* hexagonal WSi2 in P6222: DFT-PBEsol bulk modulus 235 GPa; vs measured: WSi2 (I4/mmm): bulk modulus = 222 GPa
* Cd2STe in P-4m2: DFT-PBE volume 31 Å³/atom
* BaPbTi2O6 in I4mm, tetragonal, -1% biaxial strain in the (110) plane: DFT-PBE energy relative to the unstrained cell 1.151 meV/atom, mean in-plane stress, positive in tension -1.094 GPa
* HfSSe in P3m1, at 2 GPa: optB88-vdW volume 23 Å³/atom